1. amorphous GeSe2, reaction Ge-Se + HF → Ge-F + H-Se of one molecule with one Ge-Se bond, at one 2.4 Å bond picked for a low product, with the attacked Ge bonded to 4 Se, and the leaving Se to 2 Ge at an angle of 79° to the bond, in the product: r²SCAN+rVV10 (remark: a learned potential made the glass) Bader atomic charge Q of the attacked germanium centre 1.37 e, q$_{Bader}$(leaving Se) -0.10 e, atoms-in-molecules (AIM) net charge of the molecule's fluorine -0.74 e, Bader charge on the transferred H atom -0.07 e
2. Ge at an Ni site in a-Ni$_{55}$W$_{45}$, site average: DFT (r2SCAN) (remark: not checked against measurements; a learned potential made the glass) substitutional formation energy referenced to bulk Ge and bulk Ni -0.32 eV
3. bare Ru(0001) surface, band of the antisymmetric N-C stretch of CH3 bonded to N (mixed with the rock of CH3 bonded to N; the 3rd highest in wavenumber of 3 such; 2 modes per cell) at the reacting site after the step Ti(NMe2)4 → Ti(NMe2)3* + NMe2*, 1.0 nm² per periodic cell: r²SCAN+rVV10 (remark: not checked against measurements; the product may have lower forms) IR intensity per cell with the field normal to the surface 0.3 km/mol
4. the reaction Rh(cod)(Cp)* → Rh(Cp)* + cod* on Rh(211) precovered with 1.1 (Cp) per nm², 1.78 nm² cell, cod: 1,5-cyclooctadiene: harmonic transition-state theory on RPBE//rev-vdW-DF2 (remark: DFT didn't follow the whole path; may be too fast, as any rise to the separated fragments isn't counted) log10 of the unblocked reaction probability per gas-surface encounter at 300 °C (no blocking by the layer) -17.7
5. pristine Ti(0001), C atom (in C6H12NSi2; bonded to 3 H and Si; C-Si 1.86 Å) of reacted SiMe3(NHSiMe3) (split into C6H12NSi2 (on Ti) and 7 × H (on Ti)), adsorbed at a surface density of 0.84 × 10¹⁴ per cm²: r²SCAN on r²SCAN+rVV10 geometries (remark: other products may be lower) ground-state q$_{Bader}$(C) -0.74 e
6. V_O defect in the interface region of a-HfO$_2$ on a-Al$_2$O$_3$, interface 1, depth 5.0 Å into a-Al$_2$O$_3$, 3 aluminum neighbors: hybrid DFT (HSE06) (remark: one site in one model; this method missed its lab check) isotropic hyperfine coupling constant A$_{iso}$ of the 27Al nucleus with the most spin density, charge state +1 324.6 MHz
7. single adatom of Mo on Al(111) with one quarter of its top-layer sites taken by Zr: RPBE (remark: not checked against measurements; a lower route may have been missed; the adatom is metastable, as it's lower once it enters or rearranges the surface; functionals disagree on its spin; the added element's arrangement is assumed) adatom migration barrier for hopping in the most favorable direction 0.162 eV, activation barrier for atomic exchange between the adatom and the surface layer 0.455 eV
8. Al(acac)(CH$_3$)$_2$* → Al(acac)(CH$_3$)* + CH$_3$* step on copper (111), acac: acetylacetonate: harmonic transition-state theory on r²SCAN+rVV10//rev-vdW-DF2 (remark: the same calculation in rev-vdW-DF2 missed its lab check on barriers) decadic logarithm of the forward rate coefficient in s⁻¹ at 200 °C 6.1, decadic logarithm of the forward rate coefficient in s⁻¹ at 300 °C 7.1, decadic logarithm of the forward rate coefficient in s⁻¹ at 400 °C 7.7, log10 of the reverse rate coefficient in s⁻¹ per surface site at 300 °C, for unit coverages of the reacting species 4.2, log10 of the reactive uptake coefficient per gas-surface collision at T = 300 °C -2.0